First-principles data

According to hybrid DFT (HSE06), Co5Ni3 (I-4m2) has a density of states within about 0.2 eV of the Fermi level of 0.339 states/eV per atom, a spin polarisation near the Fermi level of -45.55 % and a largest spin moment on one atom of 2.074 μB. At the BEEF-vdW level, intermetallic W$_{4}$Ru$_{5}$Al (P4/mmm) (keeping the Ta$_{4}$Ru$_{5}$Al lattice) shows a density of states within about 0.2 eV of the Fermi level of 1.191 states/eV per atom. According to DFT (r2SCAN), CuAl8 (I4/mmm) (on the lattice of NbAl8) has a density of states within about 0.2 eV of the Fermi level of 0.314 states/eV per atom. At the rVV10 level, Sn2Te3 (R-3m) (+3% biaxial strain in the (0001) plane, other dimensions held) shows a density of states within about 0.2 eV of the Fermi level of 0.569 states/eV per atom, an energy relative to the unstrained cell of 12.40 meV/atom and a mean in-plane stress, positive in tension of 1.749 GPa. According to LDA (VWN), the vanadium molybdenum phosphide VMoP$_{2}$ (P6$_{3}$/mmc) (keeping the MnMoP$_{2}$ lattice) has a density of states within about 0.2 eV of the Fermi level of 0.600 states/eV per atom. At the DFT (PBEsol) level, MgMn2PbO6 (R3) shows a density of states within about 0.2 eV of the Fermi level of 0.236 states/eV per atom, a spin polarisation near the Fermi level of 91.86 % and a largest spin moment on one atom of 2.861 μB. According to DFT (r2SCAN), ordered InAs$_{0.2}$Sb$_{0.8}$ (R$\bar{3}$m) (at 2 GPa) has a density of states within about 0.2 eV of the Fermi level of 0.584 states/eV per atom. At the DFT (PBEsol) level, TlAlPAs (I41md) (on the lattice of InAlPAs) shows a density of states within about 0.2 eV of the Fermi level of 0.348 states/eV per atom. According to DFT (PBEsol), Li2LaSi2 (P4/mmm) has a density of states within about 0.2 eV of the Fermi level of 0.539 states/eV per atom. At the DFT (r2SCAN) level, intermetallic NbCo$_{4}$Pt (F$\bar{4}$3m) shows a density of states within about 0.2 eV of the Fermi level of 1.053 states/eV per atom, a spin polarisation near the Fermi level of -66.84 % and a largest spin moment on one atom of 1.893 μB. According to DFT (r2SCAN), intermetallic SrPd$_{5}$Ga$_{2}$ (Immm) (+2.4% biaxial strain in (100), no Poisson relaxation) has a density of states within about 0.2 eV of the Fermi level of 0.300 states/eV per atom, an energy relative to the unstrained cell of 15.91 meV/atom and a mean in-plane stress, positive in tension of 5.519 GPa. According to optB88-vdW, 2H-TaSe2 (P63/mmc) (-3% uniaxial strain along [11-20], other dimensions held) has a density of states within about 0.2 eV of the Fermi level of 0.814 states/eV per atom. According to vdW-DF2, SrPd3B (Imma) has a density of states within about 0.2 eV of the Fermi level of 0.306 states/eV per atom. At the DFT (PBEsol) level, the manganese rhodium gold antimonide Mn$_{2}$RhAuSb$_{2}$ (P$\bar{4}$m2) shows a density of states within about 0.2 eV of the Fermi level of 0.314 states/eV per atom, a spin polarisation near the Fermi level of 76.56 % and a largest spin moment on one atom of 3.719 μB. According to OFR2, the calcium iridium oxide Ca$_{2}$IrO$_{4}$ (I4/mmm) has a density of states within about 0.2 eV of the Fermi level of 0.508 states/eV per atom. According to mBEEF, intermetallic MgAu$_{2}$Ga (Fm$\bar{3}$m) has a density of states within about 0.2 eV of the Fermi level of 0.256 states/eV per atom and a mean Fermi velocity of 12.47 10⁵ m/s. According to DFT (PBEsol), intermetallic AgNiIn$_{2}$ (P3m1) has a density of states within about 0.2 eV of the Fermi level of 0.521 states/eV per atom. According to DFT (LDA), the strontium molybdenum sulfide Sr$_{3}$MoS$_{6}$ (C2/m) has a density of states within about 0.2 eV of the Fermi level of 0.339 states/eV per atom. According to SCAN, the yttrium titanium nitride YTi$_{2}$N$_{3}$ (I4/mmm) (under biaxial strain of +1% in the (001) plane) (remark: doubtful: the average over energy may be far from the value at the Fermi level itself, and can even change the other way) has a density of states within about 0.2 eV of the Fermi level of 0.408 states/eV per atom. According to DFT (LDA), the zinc tungsten nitride ZnWN$_{2}$ (P6$_{3}$mc) has a density of states within about 0.2 eV of the Fermi level of 0.032 states/eV per atom. At the WC level, Co$_{4}$Mn$_{2}$SiGe (P4/mmm) shows a density of states within about 0.2 eV of the Fermi level of 0.314 states/eV per atom, a spin polarisation near the Fermi level of 99.11 % and a largest spin moment on one atom of 2.991 μB. According to r2SCAN+rVV10, intermetallic NiPd$_{4}$In (Cmmm) has a density of states within about 0.2 eV of the Fermi level of 0.658 states/eV per atom, a spin polarisation near the Fermi level of -46.04 % and a largest spin moment on one atom of 0.843 μB. At the DFT (r2SCAN) level, WTi2S2Te4 (P3m1) shows a density of states within about 0.2 eV of the Fermi level of 0.441 states/eV per atom. According to DFT (PBEsol), intermetallic V$_{6}$CrRu (Cmmm) (at 5 GPa) has a density of states within about 0.2 eV of the Fermi level of 1.023 states/eV per atom.